According to rVV10, Nb3WS8 (space group Cm, no. 8) has a lattice parameter along the a axis of 5.770 Å, a lattice constant b of 3.332 Å and a cell length c of 24.46 Å.
At the r²SCAN level, silicon on the indium site (SiIn) (14-fold site) in Ca4MgIn3 (space group R-3m, no. 166) (on 1 of 12 sublattice sites) shows a lattice parameter along the a axis of 5.424 Å, a cell length c of 26.64 Å, an avg. dopant–NN distance (14 neighbors) of 3.530 Å and a relative variation of the volume per atom of -1.603 %.
According to HSE, Te substituting for Cl (site 1 of 2) in Cs4AuHCl2 (space group P2/m) (1 in 8) has a lattice parameter along the a axis of 8.760 Å, a lattice constant b of 5.021 Å, a cell length c of 8.585 Å, an avg. dopant–NN distance (6 neighbors) of 3.859 Å and a relative variation of the volume per atom of 1.884 %.
At the r²SCAN level, tantalum on the tungsten site (TaW) (next to 9 Al and 3 Cu) in W2AgCuAl8 (space group P312, no. 149) (on 1 of 6 sublattice sites) shows a lattice parameter along the a axis of 4.954 Å, a cell length c of 8.619 Å, an avg. dopant–NN distance (12 neighbors) of 2.803 Å and a relative variation of the volume per atom of 0.640 %.
According to r²SCAN, Co3NiSi8 (space group P4/mmm, no. 123) has a lattice parameter along the a axis of 3.762 Å and a cell length c of 10.66 Å.
According to r²SCAN, copper on the zirconium site (CuZr) in c-Zr3N4 (with 8.33% copper) has a lattice parameter along the a axis of 6.772 Å, an avg. dopant–NN distance (8 neighbors) of 2.377 Å and a relative variation of the volume per atom of -0.199 %.
According to HSE, Be2ZnTe3 (space group Cc, no. 9) has a lattice parameter along the a axis of 7.095 Å, a lattice constant b of 12.32 Å, a cell length c of 7.083 Å, a volumetric mass density of 5.296 g cm⁻³, a mean NN distance of 2.470 Å and a conventional unit cell angle β of 109.2 deg.
At the r²SCAN level, platinum on the arsenic site (PtAs) in CdAs2 (space group I4122, no. 98) (on 1 of 16 sublattice sites) shows a lattice parameter along the a axis of 8.044 Å, a cell length c of 4.703 Å, an avg. dopant–NN distance (4 neighbors) of 2.583 Å and a relative variation of the volume per atom of -0.295 %.
According to r²SCAN, Nb substituting for V (site 2 of 2) in V4MoRh5 (space group P4/mmm) (12.5% Nb) has a lattice parameter along the a axis of 2.730 Å, a cell length c of 18.57 Å, an avg. dopant–NN distance (12 neighbors) of 2.741 Å and a relative variation of the volume per atom of 1.641 %.
At the r²SCAN level, Fr2AgAuCl6 (space group I4/mmm, no. 139) shows a lattice parameter along the a axis of 7.352 Å and a cell length c of 11.30 Å.
According to GGA-PBEsol, zinc on the copper site (ZnCu) in DyCu4Al8 (space group C2/m, no. 12) (on 1 of 8 sublattice sites) has a lattice parameter along the a axis of 10.17 Å, a lattice constant b of 8.758 Å, a cell length c of 5.086 Å, an avg. dopant–NN distance (10 neighbors) of 2.634 Å and a relative variation of the volume per atom of 1.039 %.
At the r²SCAN level, Ga3Al3N2P4 (space group Pm, no. 6) shows a lattice parameter along the a axis of 6.261 Å, a lattice constant b of 3.618 Å and a cell length c of 8.841 Å.